Computed values

1. aluminum arsenide/AlGaAs (25% Al) on GaAs(001): HSE06 with spin–orbit coupling barrier height for electrons going from AlAs to Al0.25Ga0.75As 0.0933 eV, barrier height for holes going from AlAs to Al0.25Ga0.75As -0.441 eV, computed band gap Eg of AlAs 1.97 eV, computed band gap Eg of Al0.25Ga0.75As 1.62 eV
2. P-31c Ti6O(0001) on Pnma BaSi2O5(100): r2SCAN+rVV10 (remark: this method failed a lab check: work of separation) interface separation energy 0.657 J/m^2
3. hafnium oxide (010) [Pbca] deposited on monoclinic bismuth vanadate (010): r2SCAN+rVV10 with HSE06 band edges barrier height for holes going from HfO2 to BiVO4 -1.09 eV, barrier height for electrons going from BiVO4 to HfO2 1.78 eV
4. ordered Zr0.625Ti0.375N in R-3m: DFT (r2SCAN) formation energy from the elements -1.9 eV per atom
5. tetragonal titanium trialuminide (101) grown on post-perovskite CaPtO3(010): r2SCAN+rVV10 (remark: this method failed a lab check: work of separation) interface separation energy 5.92 J/m^2
6. orthorhombic calcium bromide (110) grown on orthorhombic lanthanum lutetium oxide (111): r2SCAN+rVV10 interface separation energy 0.633 J/m^2, closest atomic contact across the interface 2.13 Å, interfacial dipole shift 1.65 eV
7. tetragonal thorium oxysulfide (001) deposited on defect chalcopyrite zinc indium selenide (001), coincidence cell 2: r2SCAN+rVV10 with HSE06 band edges barrier height for holes going from ThOS to ZnIn2Se4 -0.671 eV, barrier height for electrons going from ZnIn2Se4 to ThOS -0.639 eV
8. iron diboride in Pnma: DFT (r2SCAN) magnetic moment 0.0 μB/atom